First-principles data

compound & symmetry & system & theory & remark & result \\
\hline
SbInF6 & R-3 & -1.5% biaxial strain in the (0001) plane & sX-LDA & - & calculated smallest direct gap 4.675 eV \\
CuV3O8 & C2/m & +0.5% biaxial strain in the (010) plane & DFT (r2SCAN) & doubtful & longest distance from Cu to its first shell of neighbours 1.889 Å; strain normal to the (010) plane -0.284 % \\